Calculated properties

* gallium nitride, Mn–Mg defect pair (MnGa–MgGa), charge +1, spin 1, about Cs symmetry, nucleus: Ga with 4 N at 1.92 to 2.04 Å, 3.2 Å from the atom with the most spin, mean of 2 alike: r2SCAN on HSE06 geometries nuclear quadrupole coupling constant (NQCC) of gallium-69 25.5 MHz, site spin magnetisation (Voronoi-cell integration) 0.009 electrons